Computed values

r2SCAN+rVV10 with PBEsol's Born charges and ε∞ run on rutile TiO2, (111) film strained 25% of the way to the lattice of RhO2, space group C2/m, the ideal rutile cell's axes a ≤ b, single domain at 0 K and fixed strain (remark: this method missed its lab check; its symmetry isn't settled; undoped rutile TiO2 comes out much too soft) finished: lowest eigenvalue of ε(0) = 172, intermediate principal static relative permittivity = 312, max. principal static k-value = 406
DFT-LDA run on anatase TiO2 supercell of 8 formula units with 1 Ba and 2 Ta substituting for Ti, most stable configuration found, cell and ions fully relaxed, P2 symmetry, ideal anatase axes (a ≤ b), single-domain response at fixed strain, T = 0 K (remark: the same calculation in r2SCAN+rVV10 missed its lab check) finished: lowest eigenvalue of ε(0) = 20.4, intermediate principal static relative permittivity = 33.3, max. principal static k-value = 38.7
DFT-LDA run on rutile TiO2 with 2 Al for Ti and 1 O vacancy in 16 formula units, lowest arrangement found, (110) film at +2% biaxial strain, space group Cm, the ideal rutile cell's axes a ≤ b, single domain at 0 K and fixed strain (remark: the same calculation in r2SCAN+rVV10 missed its lab check; the rutile cell can't hold a distortion that may lower it; for one orientation of the dopants; the cell is polar, so this may be a frozen ferroelectric's response; undoped rutile TiO2 comes out much too soft) finished: lowest eigenvalue of ε(0) = 48.3, intermediate principal static relative permittivity = 176, max. principal static k-value = 436
r2SCAN+rVV10 with PBEsol's Born charges and ε∞ run on rock-salt MgO with 1 Be for Mg in 16 formula units, (111) film clamped to the lattice of NbN, space group Cm, pseudocubic axes a ≤ b ≤ c, single domain at 0 K and fixed strain (remark: this method missed its lab check; r2SCAN+rVV10 misses the rise in permittivity seen in real (Be,Mg)O films) finished: lowest eigenvalue of ε(0) = 12.2, intermediate principal static relative permittivity = 12.8, max. principal static k-value = 13.4
DFT (PBEsol) run on (La, Al) co-doped Ruddlesden-Popper Sr2TiO4 (2 La on Sr sites and 2 Al on Ti sites per 4 formula units), lowest arrangement found, stress-free, space group Pmma, the ideal Ruddlesden-Popper cell's axes a ≤ b, single domain at 0 K and fixed strain (remark: the same calculation in r2SCAN+rVV10 missed its lab check) finished: lowest eigenvalue of ε(0) = 20.4, intermediate principal static relative permittivity = 30.3, max. principal static k-value = 37.9
r2SCAN+rVV10 with PBEsol's Born charges and ε∞ run on perovskite-structured SmAlO3, orthorhombic Pnma, pseudocubic axes a ≤ b ≤ c, single domain at 0 K, cell clamped at its zero-stress geometry finished: lowest eigenvalue of ε(0) = 18.4, intermediate principal static relative permittivity = 18.6, max. principal static k-value = 22.1
DFT-LDA run on rutile TiO2 supercell (8 formula units) containing 1 oxygen vacancy and 2 Y substituting for Ti, lowest arrangement found, (110) film clamped to the lattice of SnO2, space group Imm2, the ideal rutile cell's axes a ≤ b, single domain at 0 K and fixed strain (remark: the same calculation in r2SCAN+rVV10 missed its lab check; for one orientation of the dopants; undoped rutile TiO2 comes out much too soft) finished: lowest eigenvalue of ε(0) = 14.4, intermediate principal static relative permittivity = 62.2, max. principal static k-value = 62.4
DFT (PBEsol) run on 4-formula-unit SrTiO3 perovskite supercell with 1 Hf substituted for Ti, +1% biaxially strained (001) layer, P1 symmetry, pseudocubic setting with a ≤ b, single domain, fixed cell at 0 K (remark: the same calculation in r2SCAN+rVV10 missed its lab check; for one orientation of the dopants; the cell is polar, so this may be a frozen ferroelectric's response; omits the quantum motion that keeps real SrTiO3 non-polar) finished: lowest eigenvalue of ε(0) = 53.4, intermediate principal static relative permittivity = 58.4, max. principal static k-value = 71.4
DFT-LDA run on rutile polymorph of TiO2, film orientation: (111), strain: 25% of full match to SnO2, space group: C2/c, axes: ideal rutile cell with a ≤ b, single domain, temperature: 0 K, fixed strain (remark: the same calculation in r2SCAN+rVV10 missed its lab check; its symmetry isn't settled; undoped rutile TiO2 comes out much too soft) finished: lowest eigenvalue of ε(0) = 258, intermediate principal static relative permittivity = 304, max. principal static k-value = 1340
r2SCAN+rVV10 with PBEsol's Born charges and ε∞ run on (001)-oriented rock-salt MgO/BeO superlattice, 1 and 1 cation planes in turn, stress-free, space group P21, pseudocubic axes a ≤ b, single domain at 0 K and fixed strain (remark: not checked against measurements; the rock-salt cell is probably only metastable; r2SCAN+rVV10 misses the rise in permittivity seen in real (Be,Mg)O films) finished: lowest eigenvalue of ε(0) = 6.83, intermediate principal static relative permittivity = 7.84, max. principal static k-value = 8.18
DFT-LDA run on perovskite-structured SrTiO3, (001) film at +2% biaxial strain, space group Ima2, pseudocubic axes a ≤ b, single domain at 0 K and fixed strain (remark: the same calculation in r2SCAN+rVV10 missed its lab check; the cell is polar, so this may be a frozen ferroelectric's response; omits the quantum motion that keeps real SrTiO3 non-polar) finished: lowest eigenvalue of ε(0) = 52.3, intermediate principal static relative permittivity = 90.0, max. principal static k-value = 114
r2SCAN+rVV10 with PBEsol's Born charges and ε∞ run on rutile TiO2, (110) film clamped to the lattice of MoO2, space group Imma, the ideal rutile cell's axes a ≤ b, single domain at 0 K and fixed strain (remark: this method missed its lab check; undoped rutile TiO2 comes out much too soft) finished: lowest eigenvalue of ε(0) = 37.1, intermediate principal static relative permittivity = 68.8, max. principal static k-value = 88.2
DFT-LDA run on perovskite CaTiO3 with 6 Hf for Ti in 8 formula units, one quasi-random cell, stress-free, space group P1, pseudocubic axes a ≤ b ≤ c, single domain at 0 K and fixed strain (remark: the same calculation in r2SCAN+rVV10 missed its lab check; the cell is polar, so this may be a frozen ferroelectric's response; r2SCAN+rVV10 overestimates undoped CaTiO3's permittivity) finished: lowest eigenvalue of ε(0) = 25.4, intermediate principal static relative permittivity = 33.4, max. principal static k-value = 53.9
r2SCAN+rVV10 with PBEsol's Born charges and ε∞ run on rutile TiO2 with 4 Al for Ti and 2 O vacancies in 12 formula units, one quasi-random cell, stress-free, space group Pm, the ideal rutile cell's axes a ≤ b, single domain at 0 K and fixed strain (remark: this method missed its lab check; undoped rutile TiO2 comes out much too soft) finished: lowest eigenvalue of ε(0) = 32.2, intermediate principal static relative permittivity = 37.5, max. principal static k-value = 40.9
DFT (PBEsol) run on perovskite BaTiO3 with 1 Ga for Ti and 1 F for O in 8 formula units, lowest arrangement found, stress-free, space group Cm, pseudocubic axes a ≤ b ≤ c, single domain at 0 K and fixed strain (remark: the same calculation in r2SCAN+rVV10 missed its lab check; functionals disagree over twofold along one direction; the cell is polar, so this may be a frozen ferroelectric's response) finished: lowest eigenvalue of ε(0) = 28.1, intermediate principal static relative permittivity = 117, max. principal static k-value = 149
r2SCAN+rVV10 with PBEsol's Born charges and ε∞ run on rutile TiO2 supercell (16 formula units) containing 1 oxygen vacancy and 2 Al substituting for Ti, most stable structure found, C2 symmetry, monodomain (110) film epitaxially constrained to MoO2, axes referred to ideal rutile with a ≤ b, evaluated at fixed strain and 0 K (remark: this method missed its lab check; the rutile cell can't hold a distortion that may lower it; functionals disagree on whether it's polar; for one orientation of the dopants; undoped rutile TiO2 comes out much too soft) finished: lowest eigenvalue of ε(0) = 53.2, intermediate principal static relative permittivity = 254, max. principal static k-value = 850
DFT (PBEsol) run on perovskite-structured SrZrO3, orthorhombic Pnma, pseudocubic axes a ≤ b ≤ c, single domain at 0 K, cell clamped at its zero-stress geometry finished: lowest eigenvalue of ε(0) = 35.0, intermediate principal static relative permittivity = 37.3, max. principal static k-value = 39.5
DFT (PBEsol) run on rutile-structured TiO2 with Ti-site Sn substitution (1 in 8 f.u.), (110) film coherently strained to RuO2, space group Cm, ideal rutile axes with a ≤ b, single domain, constant strain, T = 0 K (remark: the same calculation in r2SCAN+rVV10 missed its lab check; a very soft mode makes the permittivity uncertain normal to the film; functionals disagree on whether it's polar; the cell is polar, so this may be a frozen ferroelectric's response; undoped rutile TiO2 comes out much too soft) finished: lowest eigenvalue of ε(0) = 169, intermediate principal static relative permittivity = 730, max. principal static k-value = 1060
DFT-LDA run on perovskite-structured LaScO3, film orientation: (001), biaxial strain: +1%, space group: P21/m, axes: pseudocubic with a ≤ b, single domain, fixed strain, 0 K (remark: not checked against measurements) finished: lowest eigenvalue of ε(0) = 28.0, intermediate principal static relative permittivity = 32.9, max. principal static k-value = 33.9
DFT-LDA run on TiO2 anatase, single-domain (101) film, -2% epitaxial strain, C2/m phase, parent anatase axes, T = 0 K, fixed strain (remark: the same calculation in r2SCAN+rVV10 missed its lab check) finished: lowest eigenvalue of ε(0) = 24.5, intermediate principal static relative permittivity = 39.5, max. principal static k-value = 59.9
DFT (PBEsol) run on perovskite-structured CaZrO3, film orientation: (110), biaxial strain: 0%, space group: P-1, axes: pseudocubic with a ≤ b, single domain, fixed strain, 0 K (remark: not checked against measurements) finished: lowest eigenvalue of ε(0) = 30.5, intermediate principal static relative permittivity = 33.1, max. principal static k-value = 67.3
r2SCAN+rVV10 with PBEsol's Born charges and ε∞ run on (Al + Ta)-doped rutile TiO2 (8-f.u. cell, Ti sites substituted with 1 Al and 1 Ta), most stable configuration found, pseudomorphic (110) film on RuO2, Cm symmetry, parent rutile axes a ≤ b, monodomain, 0 K, fixed strain (remark: this method missed its lab check; for one orientation of the dopants; the cell is polar, so this may be a frozen ferroelectric's response; undoped rutile TiO2 comes out much too soft) finished: lowest eigenvalue of ε(0) = 90.6, intermediate principal static relative permittivity = 93.1, max. principal static k-value = 152
DFT-LDA run on a (100) superlattice of rutile TiO2 and SiO2, 5 and 1 cation planes in turn, stress-free, space group P2/m, the ideal rutile cell's axes, single domain at 0 K and fixed strain (remark: the same calculation in r2SCAN+rVV10 missed its lab check; undoped rutile TiO2 comes out much too soft) finished: lowest eigenvalue of ε(0) = 46.4, intermediate principal static relative permittivity = 75.7, max. principal static k-value = 168
DFT (PBEsol) run on anatase polymorph of TiO2 with substitution of 2 Ti by Sc and 2 O by Cl in every 8 formula units, most stable configuration found, cell and ions fully relaxed, P1 symmetry, ideal anatase axes (a ≤ b), single-domain response at fixed strain, T = 0 K (remark: the same calculation in r2SCAN+rVV10 missed its lab check) finished: lowest eigenvalue of ε(0) = 6.67, intermediate principal static relative permittivity = 28.2, max. principal static k-value = 39.0